First-principles data

tetragonal NbP (space group I41md, #109) by DFT-LDA -> cell volume per atom 15.4 Å³/atom
PdF4 (space group I41md), (100) surface, 13.2 Å film by GGA-PBEsol -> conduction band minimum below the vacuum level 8.73 eV
orthorhombic Ti3CN2 (space group Immm, #71) by r2SCAN meta-GGA -> density of states N(E) averaged over approximately EF ± 0.4 eV 0.325 states/eV per atom
Ca3Sr (space group Pm-3m), (111) surface, 6.4 Å film by r2SCAN meta-GGA -> mean nearest-neighbour distance 3.859 Å, height difference between the highest and lowest nuclei in the film 3.462 Å, shortest interatomic distance d_min 3.815 Å
PbGe (space group F-43m), neutral Ge-on-Pb antisite, 32-atom cell by GGA-PBE -> average outward displacement of the defect's nearest neighbors -0.216 Å, greatest distance moved by any host atom 0.216 Å
monoclinic ordered AsSbS1.5Te1.5 (space group C2/m, #12) by MACE-MPA-0 (machine-learned potential) -> cell volume per atom 29.9 Å³/atom
CuRh2S4 (space group I41/amd), neutral S vacancy, 28-atom cell by PW91 -> density of states N(E) averaged over approximately EF ± 0.4 eV 0.459 states/eV per atom
monoclinic ordered Zr0.5Hf0.5Br2.5Cl0.5 (space group Cm, #8) by DFT-LDA -> density of states N(E) averaged over approximately EF ± 0.4 eV 0.325 states/eV per atom
rhombohedral ordered Hf0.5Zr0.5NI (space group R3m, #160) by PBE+D3(BJ) -> calculated smallest valence-to-conduction band gap at the same k-point 1.945 eV
Hf2GeSiO8 (space group C2/m) by r2SCAN meta-GGA -> cell volume per atom 10.5 Å³/atom
Ca3TiCBi2 (space group P-6m2), Ge substituting for Bi, 1 in 8 by r2SCAN meta-GGA -> density of states N(E) averaged over approximately EF ± 0.4 eV 0.568 states/eV per atom
HgMg3S2Se2 (space group P3m1), (11-20) surface, 8.3 Å film by GGA-PBEsol -> conduction band minimum below the vacuum level 4.05 eV